MnTlCs2F6 [Fm-3m, #225]; LDA; D(E) averaged from about 0.2 eV below to about 0.2 eV above E_F 0.377 states/eV per atom; spin polarization ratio near the Fermi energy 100 %; largest atomic spin magnetic moment 3.595 μB
Si3As4 [Fd-3m, #227]; PBE (remark: doubtful: it includes the strain energy of another functional's geometry); formation enthalpy 0.17 eV/atom